Calculated properties

formula	symmetry	system	method	remark	energy of substitution [eV]
Au	Fm-3m	Y substituting for Au, 1 in 27	DFT-HSE06	doubtful	-2.3
Au₃Sc₄Sn	No. 166	substitutional aluminum on the tin site, on 1 of 4 sublattice sites	optB88-vdW	doubtful: it includes the strain energy of another functional's geometry	-0.1